Simulation summary

r²SCAN+U gives cobalt tetrafluoride [I-43m] a D_calc of 2.86 g/cm3 and a signed distance to the hull of all other phases (positive above) of 72 meV per atom.